According to HSE06, tetragonal ScN (scandium nitride) in P42/mnm has a ρ_calc of 3.318 g/cm^3, a nearest-neighbor distance averaged over all atoms of 2.087 Å, an a-axis lattice constant of 5.762 Å, a lattice constant c of 3.556 Å and an average distance from Sc to its 4 nearest neighbors of 2.097 Å. Experimentally, ScN (B1, Fm-3m) has a density of 4.21 g/cm³.
At the r2SCAN level, Au2Ga2SeS3 in Cm shows a ρ_calc of 5.984 g/cm^3, a nearest-neighbor distance averaged over all atoms of 2.321 Å, an a-axis lattice constant of 7.706 Å, a cell parameter along the b axis of 7.709 Å, a lattice constant c of 7.589 Å and a conventional unit cell angle β of 119.3 deg.
At the r2SCAN level, tetragonal Nb10CrRe in I4/mmm shows a ρ_calc of 9.412 g/cm^3, a nearest-neighbor distance averaged over all atoms of 2.789 Å, an a-axis lattice constant of 4.569 Å, a lattice constant c of 19.73 Å and a mean distance d_avg of the 8 nearest atoms from the Cr site of 2.753 Å.
At the r2SCAN level, trigonal MgCd2Te3 in P-3m1 shows a ρ_calc of 6.324 g/cm^3, a nearest-neighbor distance averaged over all atoms of 3.013 Å, an a-axis lattice constant of 4.275 Å, a lattice constant c of 10.48 Å and a mean distance d_avg of the 6 nearest atoms from the Te site of 3.024 Å.
According to PBEsol, CaMn2P2 in P21/m (remark: doubtful) has a ρ_calc of 4.630 g/cm^3, a nearest-neighbor distance averaged over all atoms of 2.381 Å, an a-axis lattice constant of 6.567 Å, a cell parameter along the b axis of 3.439 Å, a lattice constant c of 6.764 Å and a conventional unit cell angle β of 95.71 deg.
According to r2SCAN, tetragonal WTi in P42/mmc has a ρ_calc of 11.81 g/cm^3, a nearest-neighbor distance averaged over all atoms of 2.599 Å, an a-axis lattice constant of 5.054 Å, a lattice constant c of 5.104 Å and a mean distance d_avg of the 14 nearest atoms from the Ti site of 2.948 Å.
According to PBEsol, trigonal TbY2AuZn2 in P-3m1 has a ρ_calc of 8.338 g/cm^3, a nearest-neighbor distance averaged over all atoms of 2.996 Å, an a-axis lattice constant of 4.999 Å, a lattice constant c of 6.115 Å, an average distance from Y to its 8 nearest neighbors of 3.072 Å and an average distance from Tb to its 8 nearest neighbors of 3.037 Å.
According to HSE06, monoclinic Rb2YScS4 in P2/m has a ρ_calc of 3.477 g/cm^3, a nearest-neighbor distance averaged over all atoms of 2.820 Å, an a-axis lattice constant of 6.857 Å, a cell parameter along the b axis of 3.961 Å, a lattice constant c of 7.950 Å and a conventional unit cell angle β of 106.7 deg.
At the PBEsol level, tetragonal Sb2Te3 (antimony telluride) in I41md shows a ρ_calc of 6.207 g/cm^3, a nearest-neighbor distance averaged over all atoms of 2.907 Å, an a-axis lattice constant of 7.227 Å, a lattice constant c of 12.84 Å and a mean distance d_avg of the 4 nearest atoms from the Sb site of 2.972 Å. In experiments on Sb2Te3 (R-3m), the density is 6.5 g/cm³ (300 K).
According to r2SCAN, tetragonal CuGa2S4 in I-4 has a ρ_calc of 3.885 g/cm^3, a nearest-neighbor distance averaged over all atoms of 2.274 Å, an a-axis lattice constant of 5.235 Å, a lattice constant c of 10.33 Å and a mean distance d_avg of the 4 nearest atoms from the Cu site of 2.270 Å.
According to HSE06, rhombohedral RbBrF2 in R-3m has a ρ_calc of 3.034 g/cm^3, a nearest-neighbor distance averaged over all atoms of 2.187 Å, an a-axis lattice constant of 4.581 Å, a lattice constant c of 18.37 Å and a mean distance d_avg of the 6 nearest atoms from the Rb site of 2.865 Å.
According to r2SCAN, monoclinic SnGeSi8C2 in Cm has a ρ_calc of 3.389 g/cm^3, a nearest-neighbor distance averaged over all atoms of 2.161 Å, an a-axis lattice constant of 19.49 Å, a cell parameter along the b axis of 3.650 Å, a lattice constant c of 6.418 Å and a conventional unit cell angle β of 109.2 deg.
According to HSE06, monoclinic Na2YBiTe2Se2 in P2/m has a ρ_calc of 5.309 g/cm^3, a nearest-neighbor distance averaged over all atoms of 3.010 Å, an a-axis lattice constant of 7.494 Å, a cell parameter along the b axis of 4.289 Å, a lattice constant c of 7.760 Å and a conventional unit cell angle β of 108.3 deg.
At the r2SCAN level, monoclinic CsRbHfCl2I4 in Cm shows a ρ_calc of 4.500 g/cm^3, a nearest-neighbor distance averaged over all atoms of 2.883 Å, an a-axis lattice constant of 13.25 Å, a cell parameter along the b axis of 8.226 Å, a lattice constant c of 6.678 Å and a conventional unit cell angle β of 98.43 deg.
According to r2SCAN, trigonal KScS2 in P-3m1 has a ρ_calc of 2.644 g/cm^3, a nearest-neighbor distance averaged over all atoms of 2.755 Å, an a-axis lattice constant of 3.803 Å, a lattice constant c of 7.431 Å and a mean distance d_avg of the 6 nearest atoms from the Sc site of 2.615 Å.
According to r2SCAN+D3(BJ), trigonal MgTe (magnesium telluride) in P-3m1 has a ρ_calc of 3.850 g/cm^3, a nearest-neighbor distance averaged over all atoms of 2.777 Å, an a-axis lattice constant of 4.641 Å, a lattice constant c of 7.023 Å and a mean distance d_avg of the 7 nearest atoms from the Mg site of 3.078 Å. As measured, MgTe (wurtzite, P63mc) has a density of 3.85 g/cm³.